Computed values

HSE06@PBE predicts that a (010)-oriented surface of monoclinic ordered GeSe₀.₅Te₀.₅ in Cm (12.1 Å thick film) has an ionization potential of 5.07 eV.
PBE predicts that a (101̄0)-oriented surface of wurtzite GaP in P6₃mc (10.1 Å thick film) has an ionization potential of 5.25 eV. In experiments on GaP (F-43m), the ionisation energy is 6.05 eV.
PBEsol+D3 gives a (110) film of AlSb (film thickness ~9 Å) an ionization potential of 4.93 eV.
LDA predicts that a sheet of trigonal ordered SbCl₁.₅I₁.₅ in P31m (2-layer) (remark: doubtful) has an ionization potential of 6.94 eV.